DFT results

LAK on r²SCAN geometries gives an O atom (bonded to 1 In, 1 Ga and 2 Zn at 1.85 to 2.17 Å) in amorphous InGaZnO4 (defect-free, quenched sample 2) (remark: such values missed their lab check; a learned potential made the glass) a quadrupole coupling C_Q of ¹⁷O of -1.91 MHz.